At the DFT (PBEsol) level, Cu2S4ZnZr (space group I-42m) (uniaxial strain ∥ [001]: -0.75%) shows a lattice constant a of 5.449 Å, a lattice constant c of 10.42 Å, a density of 4.423 g/cm³, a mean distance to the nearest neighbour of 2.304 Å, a shortest distance from S to its first shell of neighbours of 2.281 Å and a longest distance from S to its first shell of neighbours of 2.425 Å.
According to MACE-MPA-0 (machine-learned potential), CuAu-I-type AsGa2Sb (-2.4% biaxial strain parallel to (001)) (remark: without LO-TO splitting) has a top optical phonon of 235 cm⁻¹.
At the PET-OMat-S (machine-learned potential) level, 1T-FeCl2 (space group P-3m1) (remark: doubtful: it includes the strain energy of another functional's geometry) shows an energy of formation of -0.88 eV per atom. When FeCl2 (R-3m) is measured, the formation enthalpy is -342.67 kJ/mol (298 K).
At the DFT (r2SCAN) level, F7KMnZr (space group Cmcm) shows a largest spin moment on one atom of 4.640 μB.
According to GFN1-xTB (tight binding), AlGa3In4N8 (space group P3m1) (-0.5% biaxial strain parallel to (11-20)) has an energy relative to the unstrained cell of 0.368 meV/atom and a mean in-plane stress, positive in tension of -0.791 GPa.
According to revPBE, cubic CoO (space group Fm-3m) (remark: not the ground state) has a net moment of 1.47 μB per atom.
According to r2SCAN+rVV10, MnAs2O6 (space group P-31m) has a largest spin moment on one atom of 4.584 μB.
At the DFT (PBE) level, K2BiNbO6 (space group Fm-3m) shows a volume of 14.0 Å³ per atom.
At the DFT (PBE) level, CNRuTi (space group P3m1) (remark: doubtful: it includes the strain energy of another functional's geometry) shows an energy of formation of -0.51 eV per atom.
At the revTPSS level, InSb (space group R-3m) (at 2 GPa) shows a density of states within about 0.2 eV of the Fermi level of 0.546 states/eV per atom and a mean Fermi velocity of 12.64 10⁵ m/s.
According to DFT (PBEsol), DyTaO4 (space group P2/c) (+1% biaxial strain in the (010) plane) has a longest distance from Dy to its first shell of neighbours of 2.496 Å and a strain normal to the (010) plane of -0.947 %.
According to DFT (LDA), AgF6K2Mn (space group Fm-3m) (remark: doubtful: it includes the strain energy of another functional's geometry) has an energy of formation of -2.65 eV per atom.
According to DFT (PBE), AlO3Sc (space group C2/m) (uniaxial strain ∥ [010]: -1%) has a lattice constant a of 11.06 Å, a lattice constant b of 2.993 Å, a lattice constant c of 6.639 Å, a density of 3.757 g/cm³, a mean distance to the nearest neighbour of 1.925 Å and a shortest distance from O to its first shell of neighbours of 1.810 Å. In the lab, unstrained AlO3Sc (perovskite, Pnma) shows a density of 4.28 g/cm³.
According to DFT (r2SCAN), GePd4Si (space group P-6m2) has a density of states within about 0.2 eV of the Fermi level of 0.462 states/eV per atom.
According to DFT (PBEsol), Ge2O6Sn (space group C2) has a volume of 14.7 Å³ per atom.
According to DFT (PBE), Sr2TiGeO6 (space group Fm-3m) (on the lattice of Sr2HfGeO6) has a mean electron mass of 0.46 electron masses.
At the revTPSS level, rutile GeO2 (space group P42/mnm) (+2% biaxial strain in the (001) plane, other dimensions held) shows a calculated band gap of 1.49 eV. In the lab, unstrained GeO2 (rutile, P42/mnm) shows a band gap of 4.68 eV.
At the PET-OMAD-S (machine-learned potential) level, rock-salt CdTe shows a shear modulus (Hill average) of 20.65 GPa, a Young's modulus (Hill average) of 54.35 GPa, an elastic constant C11 of 103.6 GPa, an elastic constant C12 of 22.10 GPa, an elastic constant C44 of 12.61 GPa and a Poisson's ratio (Hill average) of 0.316. Measurements on CdTe (F-43m) find a shear modulus of 14.2 GPa and a Poisson's ratio of 0.4. Measurements on CdTe (zincblende, F-43m) find a Young's modulus of 37 GPa.
According to GFN1-xTB (tight binding), Al2GaP3 (space group Cmc2_1) (ordered Cmc21 structure with 56% unlike-atom pairs) has a volume of 21.8 Å³ per atom.
At the DFT (PBE) level, Mg2N4SiSn (space group I-4) shows an elastic constant C13 of 121.4 GPa, an elastic constant C33 of 182.2 GPa, an elastic constant C44 of 121.4 GPa, a Poisson's ratio (Hill average) of 0.272, a longitudinal speed of sound in a polycrystal of 7.680 km/s and a transverse speed of sound in a polycrystal of 4.296 km/s.
According to PW91, a sheet of HfZrO4 (+1% uniaxial strain in its plane, at right angles to a shortest lattice vector) has an electron affinity of 3.67 eV.
At the PET-MAD-S 1.6 (machine-learned potential) level, HfWC2 (space group R-3m) (+1.2% biaxial strain in the (11-20) plane) shows a volume of 11.4 Å³ per atom.
According to DFT (LDA), FeHfSc2 (space group P4/mmm) has a volume of 17.6 Å³ per atom.
At the PBE+SOC level, AgLaO2 (space group R-3m) shows a calculated band gap of 2.82 eV.